Calculated properties

| formula | symmetry | case | method | remark | result |
|---|---|---|---|---|---|
| ZrAg4 | I4/m | - | DFT (PBEsol) | - | DOS near E_F (about ±0.2 eV) 0.415 states/eV per atom |
| Ga4Al3N5P2 | Cm | neutral N vacancy defect (site 5 of 5), 28-atom cell, chemical potentials of the pure elements | r²SCAN+D4 | doubtful: it includes the strain energy of another functional's geometry | ΔE_f 3.72 eV |
| Ba2CuO3 | Immm | - | HISS | doubtful: a missing or small moment may come from starting with too little spin, or none | DOS near E_F (about ±0.4 eV) 0.092 states/eV per atom |
| WMnFeAl | F-43m | - | DFT (PBEsol) | - | second-order elastic constant C44 152.7 GPa; VRH Poisson's ratio 0.261; polycrystalline longitudinal sound velocity 6.521 km s⁻¹; polycrystalline shear wave velocity 3.710 km s⁻¹; elastic Debye temperature θ_D 533.5 K |